Computed values

Q: What does HSE03 give for WAg12 [Im-3, cubic]?
A: The theoretical energy band gap is 0.00 eV.

Q: What does HSE give for Mg5PbSSe5 [R3]?
A: The theoretical energy band gap is 2.30 eV.